Simulation summary

A pair made of hydrogen at an interstitial site and a carbon-on-silicon antisite defect in 4H-SiC (4H polytype, charge 0, spin 1/2, on the hexagonal site of Si, about Cs symmetry, nucleus: Si with 4 C at 1.88 to 1.90 Å, 2.62 Å from the atom with the most spin, mean of 2 alike) was studied in DD-PBE0 on HSE06 geometries (remark: the isotropic part lacks core polarization), where its Si-29 contact hyperfine constant equals -60.8 MHz and its silicon-29 dipolar hyperfine coupling constant (A∥ − A<sub>iso</sub>)/2 equals -3.41 MHz.

Within r2SCAN on HSE06 geometries, a pair made of a nitrogen-site vacancy and an aluminum atom occupying a silicon lattice site in β-Si<sub>3</sub>N<sub>4</sub> (space group P6<sub>3</sub>/m, hexagonal) (charge +1, spin 1/2, on the N site with 3 Si at a mean 1.73 Å, about Cs symmetry, nucleus: Si with 3 N at 1.69 Å, with the most spin, mean of 2 alike) (remark: this charge is never the stable one; the isotropic part lacks core polarization) is found to have a Si-29 contact hyperfine constant of -169 MHz and a silicon-29 dipolar hyperfine coupling constant (A∥ − A<sub>iso</sub>)/2 of -19.9 MHz.

Within HSE06, a pair made of a germanium atom occupying a silicon lattice site and a fluorine atom occupying an oxygen lattice site in α-quartz SiO<sub>2</sub> (charge 0, spin 1/2, about C1 symmetry, nucleus: Si with 4 O at 1.60 to 1.61 Å, 3.17 Å from the atom with the most spin) (remark: the isotropic part lacks core polarization) is found to have a Si-29 contact hyperfine constant of -6.45 MHz and a silicon-29 dipolar hyperfine coupling constant (A∥ − A<sub>iso</sub>)/2 of -1.32 MHz.

A nitrogen-on-oxygen antisite defect in Si<sub>2</sub>N<sub>2</sub>O (space group Cmc2<sub>1</sub>, orthorhombic) (charge +1, spin 1, about Cs symmetry, nucleus: Si with 4 N at 1.69 to 1.77 Å, 1.77 Å from the atom with the most spin, mean of 2 alike) was studied in HSE06 (remark: HSE06, which gave the structure, may spread the hole too far; the isotropic part lacks core polarization), where its Si-29 contact hyperfine constant equals 22.5 MHz and its silicon-29 dipolar hyperfine coupling constant (A∥ − A<sub>iso</sub>)/2 equals -0.39 MHz.

Within DD-PBE0 on HSE06 geometries, nickel on a lattice site in Si (charge -2, spin 1, about C3v symmetry, nucleus: Si with 4 Si at 2.33 to 2.36 Å, 3.75 Å from the atom with the most spin, mean of 3 alike) (remark: the isotropic part lacks core polarization) is found to have a Si-29 contact hyperfine constant of -10.7 MHz and a silicon-29 dipolar hyperfine coupling constant (A∥ − A<sub>iso</sub>)/2 of -1.50 MHz.

Within DD-PBE0 on HSE06 geometries, a silicon self-interstitial in zinc blende Si<sub>0.5</sub>Ge<sub>0.5</sub> (an ordered alloy, charge -1, spin 1/2, about C1 symmetry, nucleus: Si with 4 Ge at 2.38 to 2.40 Å, 5.17 Å from the atom with the most spin, the higher in isotropic coupling's size of 2 such) (remark: the state is in doubt; probably depends on the cell's size; the isotropic part lacks core polarization) is found to have a Si-29 contact hyperfine constant of -42.4 MHz and a silicon-29 dipolar hyperfine coupling constant (A∥ − A<sub>iso</sub>)/2 of -0.51 MHz.

An oxygen divacancy in zircon-type HfSiO<sub>4</sub> (charge -1, spin 1/2, about C1 symmetry, nucleus: Si with 3 O at 1.68 to 1.70 Å, 2.75 Å from the atom with the most spin) was studied in HSE06 (remark: this charge is never the stable one; the isotropic part lacks core polarization), where its Si-29 contact hyperfine constant equals -6.03 MHz and its silicon-29 dipolar hyperfine coupling constant (A∥ − A<sub>iso</sub>)/2 equals -6.30 MHz.